Calculated properties

LAK on r²SCAN geometries run on a-InGaZnO4 (cooling rate 3 K/ps), O atom (bonded to 1 In, 1 Ga and 1 Zn; 3.67 Å from the defect) at an O vacancy (charge +2; the missing O was bonded to 2 In, 1 Ga and 1 Zn; nearest metals In at 2.0 Å, Zn at 2.1 Å, Ga at 2.3 Å, In at 2.8 Å and In at 2.8 Å) (remark: such values missed their lab check; a learned potential made the glass; includes a lasting rearrangement of the glass) finished: ¹⁷O NMR quadrupolar coupling parameter C_Q = 3.53 MHz
LAK on r²SCAN geometries run on amorphous Ga2O3, O atom (bonded to 3 Ga; 3.99 Å from the defect) at an O vacancy holding one H (charge +1; as H on metal; the missing O was bonded to 3 Ga; nearest metals Ga at 1.8 Å, Ga at 1.8 Å, Ga at 2.6 Å, Ga at 3.1 Å and Ga at 3.4 Å) (remark: such values missed their lab check; a learned potential made the glass) finished: ¹⁷O NMR quadrupolar coupling parameter C_Q = 5.65 MHz
HSE06 on r²SCAN geometries run on a-In–Ga–Zn–O with cation ratio In:Ga:Zn = 1:3:2, O atom (bonded to 1 In, 1 Ga and 1 Zn; 2.21 Å from the defect) at interstitial H (charge -1; as a hydroxyl; nearest metals Zn at 2.4 Å, Zn at 2.5 Å, Ga at 2.5 Å, Zn at 2.8 Å and In at 3.1 Å) (remark: such values missed their lab check; a learned potential made the glass; metals trap two of the electrons, and in HSE06 such forms are almost never as stable as charge +1; includes a lasting rearrangement of the glass) finished: ¹⁷O NMR quadrupolar coupling parameter C_Q = 4.41 MHz
r²SCAN run on a-In–Ga–Zn–O with cation ratio In:Ga:Zn = 4:2:3, O atom (neighbours In at 2.14 Å (which has 4 O), In at 2.17 Å (6 O), In at 2.37 Å (6 O), In at 2.38 Å (7 O); 2.74 Å from the defect) at an O vacancy holding one H (charge +1; as H on metal; the missing O was bonded to 2 In and 2 Zn; nearest metals Zn at 1.8 Å, Zn at 1.9 Å, In at 2.0 Å, In at 2.6 Å and In at 3.7 Å) (remark: such values missed their lab check; a learned potential made the glass) finished: ¹⁷O NMR quadrupolar coupling parameter C_Q = 2.24 MHz, EFG asymmetry parameter η = 0.60
r²SCAN with semicore states run on a-In–Ga–Zn–O with cation ratio In:Ga:Zn = 1:1:2, O atom (bonded to 2 In, 1 Ga and 1 Zn at 1.86 to 2.23 Å), undefected host, quenched structure no. 5 (remark: such values missed their lab check; a learned potential made the glass; the sign means little, as η is near 1) finished: ¹⁷O NMR quadrupolar coupling parameter C_Q = 2.62 MHz
r²SCAN run on a-In–Ga–Zn–O with cation ratio In:Ga:Zn = 2:1:2, O atom (bonded to 3 In and 1 Ga; 3.07 Å from the defect) at interstitial H (charge -1; as a hydroxyl; nearest metals Zn at 2.5 Å, In at 2.6 Å, Ga at 2.6 Å, Zn at 2.6 Å and Zn at 2.7 Å) (remark: such values missed their lab check; a learned potential made the glass; it may ionize in a larger cell; metals trap two of the electrons, and in HSE06 such forms are almost never as stable as charge +1) finished: ¹⁷O NMR quadrupolar coupling parameter C_Q = -4.65 MHz, EFG asymmetry parameter η = 0.14
LAK on r²SCAN geometries run on a-In–Ga–Zn–O with cation ratio In:Ga:Zn = 1:3:6, O atom (bonded to 2 In, 1 Ga and 1 Zn at 1.95 to 2.27 Å), undefected host, quenched structure no. 2 (remark: such values missed their lab check; a learned potential made the glass) finished: ¹⁷O NMR quadrupolar coupling parameter C_Q = 2.23 MHz
r²SCAN run on a-In–Ga–Zn–O with cation ratio In:Ga:Zn = 2:1:1, O atom (of a hydroxyl; neighbours In at 2.24 Å (which has 5 O), In at 2.35 Å (6 O), In at 2.48 Å (4 O); H at 0.968 Å; 0.97 Å from the defect) at interstitial H (charge -1; as a hydroxyl; nearest metals In at 2.7 Å, In at 2.8 Å, In at 2.9 Å, Ga at 2.9 Å and Ga at 2.9 Å) (remark: such values missed their lab check; a learned potential made the glass; metals trap two of the electrons, and in HSE06 such forms are almost never as stable as charge +1; includes a lasting rearrangement of the glass) finished: ¹⁷O NMR quadrupolar coupling parameter C_Q = -6.23 MHz, EFG asymmetry parameter η = 0.68